Simulation summary

Au1 Pt1 [P4/mmm, tetragonal] was studied in optB88-vdW, where its elastic Debye temperature θ_D equals 171.7 K.

Neutral interstitial hydrogen in B1 ZnO (32-atom cell, Zn-rich growth conditions) was studied in PBE+D4 (remark: doubtful: it includes the strain energy of another functional's geometry), where its defect formation energy equals 1.96 eV.